We ran RPBE//rev-vdW-DF2 on the reaction AlH3(N(CH3)3)* → AlH2(N(CH3)3)* + H* on Al-terminated Al3Ti(110) precovered with 7.1 CH3 per nm² (periodic surface cell of 1.4 square nanometres) (remark: the layer has a lower arrangement that the search missed; the layer rearranges into a higher form than its reference, and a lower one may exist; the search may have missed a lower arrangement of the layer; the layer is metastable) and found that its energy of the activated complex relative to the reactant in the gas phase is 1.17 eV and its coverage-induced shift of the transition-state energy from its clean-surface value, both relative to the gas phase is 1.64 eV.
We ran optB88-vdW//rev-vdW-DF2 on the reaction Ir(CH2CHCH2)(CO)3* → Ir(CH2CHCH2)(CO)2* + CO* on Ir(211) precovered with 7.7 CO per nm² (1.82 nm² cell) (remark: the same calculation in rev-vdW-DF2 missed its lab check on clean surfaces' barriers) and found that its energy of the activated complex relative to the reactant in the gas phase is -2.47 eV.
When SiH4(ads) → SiH3(ads) + H(ads) on Si-terminated tetragonal MoSi2(112), C6H6-precovered at 1.8 nm⁻² (periodic surface cell of 1.65 square nanometres) is calculated with RPBE//rev-vdW-DF2, the energy of the activated complex relative to the reactant in the gas phase is 0.69 eV.
When Ni(PF3)4* → Ni(PF3)3* + PF3* on the (110) face of NiAl, Al/Ni-terminated, with 1.8 PF3 nm⁻² preadsorbed (periodic surface cell of 1.64 square nanometres) is calculated with RPBE//rev-vdW-DF2, the energy of the activated complex relative to the reactant in the gas phase is 1.46 eV and the coverage-induced shift of the transition-state energy from its clean-surface value, both relative to the gas phase is -0.19 eV.
We ran RPBE//rev-vdW-DF2 on the loss of one H atom from adsorbed HCOOH to the Ru(0001) surface, leaving HCOO* and H*, at an oxygen precoverage of 5.9 atoms per nm² (periodic surface cell of 1.02 square nanometres) (remark: any barrier to entering the layer is left out) and found that its energy of the activated complex relative to the reactant in the gas phase is 0.38 eV.
We ran optB88-vdW//rev-vdW-DF2 on the surface reaction Al(C2H5)3(ads) → Al(C2H5)2(ads) + C2H5(ads) on Al/Rh-terminated RhAl(110) with preadsorbed Rh at a coverage of 15.8 nm⁻² (periodic surface cell of 1.01 square nanometres) (remark: the same calculation in rev-vdW-DF2 missed its lab check on clean surfaces' barriers) and found that its energy of the activated complex relative to the reactant in the gas phase is -3.01 eV and its coverage-induced shift of the transition-state energy from its clean-surface value, both relative to the gas phase is -1.58 eV.
When the reaction N2H4* → 2 NH2* on Mo(321) precovered with 1.2 PhEt per nm² (1.67 nm² cell, PhEt: ethylbenzene) is calculated with optB88-vdW//rev-vdW-DF2 (remark: the same calculation in rev-vdW-DF2 missed its lab check on clean surfaces' barriers; any barrier to entering the layer is left out), the energy of the activated complex relative to the reactant in the gas phase is -1.63 eV.
We ran RPBE//rev-vdW-DF2 on iPr-amd ligand loss from adsorbed Al(iPr-amd)I2, giving AlI2* + iPr-amd* on Al-terminated Ni2Al3(10-11) (iPr-amd: N,N'-diisopropylacetamidinate) (remark: the barrier may be far too high, as the path may not begin at the reactant's lowest pose; only an estimate, as no saddle converged) and found that its energy of the activated complex relative to the reactant in the gas phase is 1.04 eV.